Computed values

Calculations on 1T-Sc2CCl2 (space group P-3m1, #164) with r2SCAN+D3(BJ) yield a direction-averaged hole mass mh (harmonic mean) of 1.022 m_0.

With r²SCAN, we obtain for In6AlN7 (space group I4/mmm, #139) (remark: doubtful) a direction-averaged hole mass mh (harmonic mean) of 0.696 m_0.

With TASK, we obtain for wurtzite magnesium selenide (space group P63mc, #186) a direction-averaged hole mass mh (harmonic mean) of 0.723 m_0.

With SOGGA11, we obtain for SrGeN2O8 (space group C2/m, #12) (remark: doubtful) a direction-averaged hole mass mh (harmonic mean) of 2.153 m_0.

Calculations on HgMg4S5 (space group I-4) (+3% uniaxial strain along [110]) with GGA-PBEsol yield a direction-averaged hole mass mh (harmonic mean) of 0.637 m_0, a strain energy of 2.515 meV per atom and an axial stress under uniaxial loading (tensile positive) of 1.218 GPa.

Calculations on Ta2MoO8 (space group Cmm2, #35) (at 15 GPa) with GGA-PBEsol yield a direction-averaged hole mass mh (harmonic mean) of 2.249 m_0.

With r²SCAN, we obtain for rhombohedral sulfur (space group R-3, #148) (+2.25% biaxial strain in the (0001) plane) a direction-averaged hole mass mh (harmonic mean) of 2.804 m_0.

With r²SCAN, we obtain for Rb3TaS4 (space group I-43m, #217) (on the lattice of Rb3TaSe4) a direction-averaged hole mass mh (harmonic mean) of 1.836 m_0.

With optB88-vdW, we obtain for α-La2WO6 (-1.5% biaxial strain in the (001) plane) a direction-averaged hole mass mh (harmonic mean) of 2.825 m_0, a strain energy of 4.403 meV per atom and an average in-plane normal stress (+ tensile, − compressive) of -3.111 GPa.

Calculations on CsYHgSe3 (space group Cmcm, #63) (-0.75% uniaxial strain along [010]) with vdW-DF-C09 yield a direction-averaged hole mass mh (harmonic mean) of 0.440 m_0.

Calculations on In2PdHg2Cl8 (space group C2/m, #12) with r²SCAN yield a direction-averaged hole mass mh (harmonic mean) of 1.109 m_0.

Calculations on PbHfS3 (space group R3c) (-2.4% biaxial strain in the (0001) plane, other dimensions held) with GGA-PBEsol yield a direction-averaged hole mass mh (harmonic mean) of 0.553 m_0 and an average in-plane normal stress (+ tensile, − compressive) of -5.507 GPa.

Calculations on BaSbTe2F (space group P21/c, #14) with r2SCAN+D3(BJ) yield a direction-averaged hole mass mh (harmonic mean) of 0.524 m_0.

With HSE, we obtain for SiN2 (space group Pa-3, #205) (+1.2% biaxial strain in the (001) plane) (remark: doubtful) a direction-averaged hole mass mh (harmonic mean) of 0.663 m_0.

With LDA, we obtain for C3H6N8 (space group P-1, #2) (at 1.5 GPa) (remark: doubtful) a direction-averaged hole mass mh (harmonic mean) of 2.992 m_0.

With r²SCAN, we obtain for K2ZnCl2Br2 (space group I4/mmm, #139) (on the lattice of K2CdCl2Br2) (remark: doubtful) a direction-averaged hole mass mh (harmonic mean) of 2.073 m_0.

With LDA, we obtain for C16H8N2 (space group P-1) (at 3 GPa) a direction-averaged hole mass mh (harmonic mean) of 2.064 m_0.

With rSCAN, we obtain for KSnSb (space group P63mc, #186) a direction-averaged hole mass mh (harmonic mean) of 0.285 m_0.

Calculations on Cu2InAlO4 (space group P2/m) (+1% biaxial strain in the (100) plane, other dimensions held) with r²SCAN (remark: doubtful) yield a direction-averaged hole mass mh (harmonic mean) of 1.213 m_0.

With r2SCAN+rVV10, we obtain for Sr2SnI6 (space group R-3m, #166) a direction-averaged hole mass mh (harmonic mean) of 1.909 m_0.

Calculations on C6H4BrNO3 (space group P21/c, #14) with r2SCAN+rVV10 yield a direction-averaged hole mass mh (harmonic mean) of 1.331 m_0.

Calculations on Pb5CdSeTe5 (space group P3m1, #156) (-0.8% biaxial strain in the (0001) plane) with GLLB-SC yield a direction-averaged hole mass mh (harmonic mean) of 0.254 m_0.

Calculations on TiAgF6 (space group P-1) with TM yield a direction-averaged hole mass mh (harmonic mean) of 2.150 m_0 and a largest local magnetic moment (spin contribution) of 0.623 Bohr magnetons.

Calculations on a sheet of InI3 with HLE17 (remark: doubtful) yield a direction-averaged hole mass mh (harmonic mean) of 0.945 m_0.

Calculations on K2Sb2SSe3 (space group P1) (at 2 GPa) with r²SCAN yield a direction-averaged hole mass mh (harmonic mean) of 0.576 m_0.

Calculations on HgN6 (space group P21/c, #14) with r2SCAN+D3(BJ) yield a direction-averaged hole mass mh (harmonic mean) of 2.476 m_0.

With LMBJ, we obtain for Sr3WO6 (space group C2/m) a direction-averaged hole mass mh (harmonic mean) of 2.829 m_0.

With HLE16, we obtain for CuNbO3 (space group P21/c, #14) (remark: doubtful) a direction-averaged hole mass mh (harmonic mean) of 2.971 m_0.

With r²SCAN, we obtain for SrZrSe3 (space group Pnma) (-1% uniaxial strain along [001]) a direction-averaged hole mass mh (harmonic mean) of 0.383 m_0, a strain energy of 0.508 meV per atom and an axial stress under uniaxial loading (tensile positive) of -0.609 GPa.

Calculations on CsCrTe2 (space group R3m, #160) (+1% biaxial strain in the (0001) plane) with GGA-PBEsol (remark: doubtful) yield a direction-averaged hole mass mh (harmonic mean) of 1.499 m_0.

With r²SCAN, we obtain for CaLaAgS2Se (space group Cmcm, #63) (remark: doubtful) a direction-averaged hole mass mh (harmonic mean) of 1.029 m_0.

Calculations on RbInAs (space group C2/m, #12) with r²SCAN yield a direction-averaged hole mass mh (harmonic mean) of 0.804 m_0, a GH of 7.49 GPa, a Hill-averaged Young's modulus of 20.42 GPa, a Poisson's ratio (Voigt–Reuss–Hill average) of 0.363 and a longitudinal acoustic velocity (polycrystalline average) of 2.767 km s⁻¹.